Calculated properties

Calculations on an Al atom (bonded to 3 N at 1.87 to 1.90 Å; 1.9 Å from the defect's centre; 6.2 Å into the Al0.25Ga0.75N from the interface at the N face (000-1) of GaN) at an N vacancy (charge 0; spin moment 1 μB; 6.1 Å into the Al0.25Ga0.75N from the interface at the Ga face (0001) of GaN) in a stack of pseudomorphic Al0.25Ga0.75N layer on a GaN(0001) substrate with PBEsol ΔSCF on HSE06 geometries (remark: atoms' shifts narrowly missed their lab check; one small model of the interface; the alloy is an ordered stand-in; includes a move of the unpaired electrons, which photoemission may not show; the frozen core made Al's shifts 12% off in test molecules) yield an Al 2p ΔBE, final-state part (with defect minus without, same atom) of -0.59 eV.

With r²SCAN on rescaled PBEsol geometries, we obtain for a freestanding 3 nm (111) film of nickel (Ni) (Fm-3m) (15-layer slab) a g(E_F), electronic density of states per atom at the Fermi level of 1.12 states/(eV atom).

With DLPNO-CCSD(T)/CBS//B3LYP-D4 plus ωB97M-V/SMD solvation, we obtain for the aqueous cleavage of the Si-O bond of Si(OH)3-OC(O)CH3 (a cluster model of deposited SiO2) by F⁻ (3 additional explicit water molecules, 1 M etchant, associative mechanism) (remark: this method missed its lab check; the change with temperature is unreliable) a log₁₀(k_TST/s⁻¹) per bond (80 °C, [etchant] = 1 M) of 6.5.

With TASK on r²SCAN geometries, we obtain for AlN (P63mc) with Bi on 2.78% of the N sites (1.3×10²¹ cm⁻³) (periodic array of neutral dopants, at the undoped r2SCAN lattice, no spin-orbit coupling) (remark: not checked against measurements) a theoretical centroid of the Bi p-derived gap state above the VBM of 2.06 eV, a theoretical lower edge of the Bi p gap level relative to the VBM of 1.81 eV, a theoretical Bi p gap-level top, E − E_V of 2.46 eV, an electron filling of the bismuth p level in the bandgap of 100 % and a Bi share of the in-gap Bi p level of 46 %.

With r²SCAN-D4/SMD//B3LYP-D4, we obtain for the wet-etch step in which H3PO4 in water breaks the Si-O bond of the SiO2 cluster model Si(OH)3-OSi(OH)3 (6 additional explicit water molecules, 1 M etchant, associative mechanism) (remark: this method missed its lab check; the change with temperature is unreliable) a log₁₀(k_TST/s⁻¹) per bond (80 °C, [etchant] = 1 M) of 3.0 and a log₁₀(k_TST/s⁻¹) per bond (160 °C, [etchant] = 1 M) of 2.4.

Calculations on copper dialuminide (CuAl2) (I4/mcm) (C16 phase, pure shear stress on the (110) plane in the [001] direction) with GGA-PBEsol yield a true shear stress at a shear strain of 21% of 7.05 GPa.

With r²SCAN ΔSCF on r²SCAN+rVV10 geometries, we obtain for a C atom (bonded to H, 2 C and Ga; one of 3 alike) of intact adsorbed Ga(iPr)3 on α-cristobalite SiO2(101) with 4.9 single silanols per nm² (coverage 0.61 per nm²) (remark: not checked against measurements) a core-level C 1s binding-energy shift (relative to C bonded to H, 2 C and Ga in gaseous Ga(iPr)3) of -0.66 eV, an initial-state part of the C 1s shift (relative to C bonded to H, 2 C and Ga in gaseous Ga(iPr)3) of -0.13 eV and a final-state (screening) part of the C 1s shift (relative to C bonded to H, 2 C and Ga in gaseous Ga(iPr)3) of -0.53 eV.

With PBEsol ΔSCF on r²SCAN+rVV10 geometries, we obtain for a C atom (bonded to 3 H and Si; one of 2 alike) of intact adsorbed SiMe2(NMe2)2 on amorphous HfO2 with 6.7 F per nm² (coverage 0.84 per nm²) (remark: not checked against measurements; one small patch, and a learned potential made the glass; the surface is metastable, as it has a lower form) a C 1s binding energy shift relative to C bonded to 3 H and one Si in gas-phase SiMe2(NMe2)2 of 0.86 eV.